Simulation summary

* amorphous InGaZnO4 with a low mass density of 5.24 g cm⁻³, Zn atom (neighbours O at 1.94, 2.06 and 2.17 Å; H at 1.61 Å; nearest metal Zn at 2.89 Å; 1.61 Å from the defect) at an O vacancy holding two H (charge 0; as two H on metals; the missing O was bonded to 2 Ga and 2 Zn; nearest metals Ga at 1.8 Å, Zn at 2.1 Å, Ga at 2.7 Å, Zn at 2.7 Å and Zn at 3.6 Å): LAK ΔSCF on r2SCAN geometries (remark: not checked against measurements; a learned potential made the glass; includes a lasting rearrangement of the glass) Zn 2p BE shift vs. mean Zn BE of the defect-free film -0.27 eV
* amorphous indium gallium zinc oxide with an atomic ratio of In:Ga:Zn = 3:1:2, Zn atom (neighbours O at 1.93, 1.95 and 2.04 Å; H at 1.63 Å; nearest metal Zn at 2.88 Å; 1.63 Å from the defect) at an O vacancy holding one H (charge -1; as H on metal; the missing O was bonded to 2 In, 1 Ga and 1 Zn; nearest metals Zn at 1.9 Å, Ga at 2.0 Å, In at 2.1 Å, In at 2.4 Å and Ga at 3.4 Å): r2SCAN ΔSCF (remark: not checked against measurements; a learned potential made the glass; it may ionize in a larger cell; metals trap two of the electrons, and in HSE06 such forms are almost never as stable as charge +1; without the cell's charged background, about 0.2 eV higher per unit of positive charge) Zn 2p BE shift vs. mean Zn BE of the defect-free film 0.49 eV
* amorphous In-Zn mixed oxide with a molar In-to-Zn ratio of 1:5, Zn atom (neighbours O at 1.90, 1.91 and 1.93 Å; nearest metal Zn at 3.09 Å; 2.34 Å from the defect) at an O vacancy (charge +2; the missing O was bonded to 4 Zn; nearest metals Zn at 1.9 Å, Zn at 2.3 Å, Zn at 2.3 Å, Zn at 2.6 Å and Zn at 3.1 Å): HSE06 ΔSCF on r2SCAN geometries (remark: not checked against measurements; a learned potential made the glass; without the cell's charged background, about 0.2 eV higher per unit of positive charge) Zn 2p BE shift vs. mean Zn BE of the defect-free film 0.64 eV
* amorphous indium gallium zinc oxide with an atomic ratio of In:Ga:Zn = 1:1:2, Zn atom (neighbours O at 1.86, 1.90 and 1.96 Å; nearest metal Zn at 2.72 Å; 2.11 Å from the defect) at an O vacancy (charge +2; the missing O was bonded to 2 In and 2 Zn; nearest metals Zn at 2.1 Å, In at 2.1 Å, In at 2.5 Å, Zn at 2.7 Å and Zn at 3.3 Å): LAK ΔSCF on r2SCAN geometries (remark: not checked against measurements; a learned potential made the glass; without the cell's charged background, about 0.2 eV higher per unit of positive charge) Zn 2p BE shift vs. mean Zn BE of the defect-free film 0.95 eV
* amorphous In-Ga-Zn oxide (In:Ga:Zn = 2:1:3), Zn atom (with a share of the trapped electrons; neighbours O at 1.94 and 2.10 Å; nearest metal Zn at 2.59 Å; 2.65 Å from the defect) at interstitial H (charge -1; as a hydroxyl; nearest metals Zn at 2.5 Å, Zn at 2.6 Å, In at 2.7 Å, In at 2.9 Å and Zn at 2.9 Å): LAK ΔSCF on r2SCAN geometries (remark: not checked against measurements; a learned potential made the glass; it may ionize in a larger cell; metals trap two of the electrons, and in HSE06 such forms are almost never as stable as charge +1; without the cell's charged background, about 0.2 eV higher per unit of positive charge) Zn 2p BE shift vs. mean Zn BE of the defect-free film -0.21 eV
* amorphous Ga-Zn mixed oxide with a molar Ga-to-Zn ratio of 1:1, Zn atom (with a share of the trapped electrons; neighbours O at 1.94, 2.03 and 2.20 Å; nearest metal Ga at 2.57 Å; 1.75 Å from the defect) at an O vacancy (charge 0; the missing O was bonded to 2 Ga and 2 Zn; nearest metals Zn at 1.7 Å, Ga at 1.8 Å, Ga at 1.8 Å, Zn at 2.6 Å and Zn at 3.1 Å): LAK ΔSCF on r2SCAN geometries (remark: not checked against measurements; a learned potential made the glass) Zn 2p BE shift vs. mean Zn BE of the defect-free film 0.40 eV
* wurtzite ZnO (P63mc), Si on Zn's site, charge +2, atom: Zn with 4 O at 1.94 to 2.14 Å, 3.3 Å from the defect: r2SCAN ΔSCF (remark: such values missed their lab check, which had only other elements) Zn 2p BE shift vs. pristine crystal 1.13 eV, initial-state term of ΔE_B(Zn 2p) (defective minus perfect crystal) 1.10 eV, final-state term of the Zn 2p CLS (referenced to the defect-free bulk) 0.03 eV
* amorphous In-Ga-Zn oxide (In:Ga:Zn = 1:1:4), Zn atom (neighbours O at 1.91, 2.03 and 2.13 Å; H at 1.63 Å; nearest metal Zn at 2.93 Å; 1.63 Å from the defect) at interstitial H (charge -1; as H on metal; nearest metals Zn at 1.6 Å, Zn at 2.0 Å, Zn at 2.5 Å, Zn at 2.7 Å and Zn at 3.1 Å): LAK ΔSCF on r2SCAN geometries (remark: not checked against measurements; a learned potential made the glass; usually not the lowest form at this charge; without the cell's charged background, about 0.2 eV higher per unit of positive charge) Zn 2p BE shift vs. mean Zn BE of the defect-free film 0.02 eV
* amorphous In-Zn mixed oxide with a molar In-to-Zn ratio of 1:3, Zn atom (neighbours O at 1.94, 1.98 and 2.04 Å; H at 1.72 Å; nearest metal Zn at 2.60 Å; 1.72 Å from the defect) at interstitial H (charge -1; as H on metal; nearest metals Zn at 1.7 Å, Zn at 1.8 Å, Zn at 2.5 Å, Zn at 2.6 Å and Zn at 3.0 Å): r2SCAN ΔSCF (remark: not checked against measurements; a learned potential made the glass; usually not the lowest form at this charge; includes a lasting rearrangement of the glass; without the cell's charged background, about 0.2 eV higher per unit of positive charge) Zn 2p BE shift vs. mean Zn BE of the defect-free film 0.29 eV